Calculations on Sc6IrO12 (No. 148) with DFT-r2SCAN yield a largest atomic moment of 1.18 μB, a magnetisation of 0.00 T and a lead of parallel spins over the best other order of -4 meV per magnetic atom.
Calculations on Co10GaB3 (No. 225) with DFT-r2SCAN yield a largest atomic moment of 1.74 μB, a magnetisation of 1.06 T, a size of the spin polarisation at Fermi level of 68 % and a lead of parallel spins over the best other order of 62 meV per magnetic atom.